First-principles data

compound	symmetry	case	functional	remark	specific surface energy [J m⁻²]
monoclinic Ni<sub>3</sub>Sn<sub>4</sub>	C2/m, #12	(001) slab, t<sub>film</sub> = 15.3 Å	DFT-LDA	doubtful: it includes the strain energy of another functional's geometry	1.16
Al3InN4	Cm	(010) surface, 4.8 Å film	MACE-MPA-0 (machine-learned potential)	-	1.81
cubic TiPtSi	F-43m, #216	(110) slab, t<sub>film</sub> = 4.2 Å	optB88-vdW	doubtful: it includes the strain energy of another functional's geometry	2.19
B20 RuSi	-	(001) slab, t<sub>film</sub> = 9.5 Å	PBE+D2	doubtful: it includes the strain energy of another functional's geometry	2.75
orthorhombic CoPtAuCu	Pmm2, #25	(110) slab, t<sub>film</sub> = 6.7 Å	DFT (PBEsol)	doubtful: it includes the strain energy of another functional's geometry	1.96
B2 NiAl	-	(110) slab, t<sub>film</sub> = 10.0 Å	DFT-LDA	-	1.88
tetragonal Hf<sub>3</sub>CN<sub>2</sub>	I4/mmm, #139	(110) slab, t<sub>film</sub> = 11.4 Å	PET-OMAD-S (machine-learned potential)	-	1.58
hexagonal BaAu<sub>2</sub>	P6/mmm, #191	(11-20) slab, t<sub>film</sub> = 12.0 Å	PET-OMat-S (machine-learned potential)	-	0.53